MgCp2 adsorbed on bare GaN(10-10), coverage 1.01 per nm², intact by r2SCAN+rVV10 (remark: partly dissociated, with a bond stretched by over 18%) => closest bonding distance of adsorbate C to surface Ga 2.21 Å, closest bonding distance of adsorbate Mg to surface N 2.09 Å, largest change in Mg–C bond distance upon adsorption 1.600 Å, largest Δd(C-C) on adsorption -0.028 Å, largest change in C–H bond distance upon adsorption 0.019 Å